According to hybrid DFT (HSE06), RuHfTi4 [P4/mmm, tetragonal] has a lowest zone-center optical phonon frequency (negative if imaginary) of 85.25 1/cm.
At the DFT (r2SCAN) level, Al3CoTi2 [R-3m, rhombohedral] (in the Ti2AgAl3 lattice) shows a lowest zone-center optical phonon frequency (negative if imaginary) of 93.75 1/cm.